(2×1)-reconstructed Si(100) surface with each dimer capped by one OH and one H and all OH on the same side of the row, band of the C-C stretch of CH3 bonded to C (mixed with the N-C stretch of CH2 bonded to C and N; the lower in wavenumber of 2 such; one mode per cell) at the reacting site after the step O-H* + Hf(NEtMe)4 → O-Hf(NEtMe)3* + HNEtMe, slab model with a cell area of 1.2 nm² by rev-vdW-DF2 (remark: not checked against measurements; the product may have lower forms) -> infrared band strength per cell for out-of-plane polarisation 11 km/mol
unmodified niobium (110), ordered monolayer of the carboxylic acid C9H18O2 (R-COOH → RCOO* + ½ H2, R = octyl), grafting density 4.34 molecules/nm², 1 per simulation cell by BEEF-vdW on rev-vdW-DF2 geometries (remark: this kind of calculation missed its lab check; such changes were mostly too negative; a carboxylate has bent over, and binds through its carbon too) -> work-function modification Δϕ due to the coating -1.09 eV
α-cristobalite SiO2(101) with 4.9 single Si-OH groups per nm², reaction O-SiH2Me* + O3 → O-SiHMe(OOOH)* (oxidant's insertion; following O-H* + SiH3Me → O-SiH2Me* + H2; the grafted Si is bonded to one O of the surface), 1.63 nm² simulation cell by r²SCAN+rVV10 -> TS distance between the Si and O atoms that become bonded 3.76 Å, TS distance between the H and O atoms that become bonded 1.46 Å, d(Si–H) at the TS (bond cleaved) 1.61 Å, ν_i(TS), lower bound 297 cm^-1
H-covered Ge(100)-p(2×1) with all dimers doubly occupied (one H per dimer Ge), N atom (in C6H18N3Ti; bonded to 2 C and Ti; one of 3 alike) of the adsorbed product of the step Ge-H* + Ti(NMe2)4 → Ge-Ti(NMe2)3* + HNMe2, coverage 0.78 × 10¹⁴ cm⁻² by r²SCAN ΔSCF on r²SCAN+rVV10 geometries (remark: its lab check passed, but had no case like this; the product may have lower forms) -> BE(N 1s) relative to E_vac of the surface prior to adsorption (single-line experimental calibration) 402.90 eV